Simulation summary

crystal & case & functional & shortest Rh-Rh bond length at the adsorbate/surface interface [Å] & largest Rh-C bond length inside the adsorbate [Å] & maximum C-C bond length within the adsorbate [Å] \\
\hline
Rh(cod) adsorbed on Rh(100) & cod: 1,5-cyclooctadiene & rev-vdW-DF2 & 2.61 & 2.20 & 1.54 \\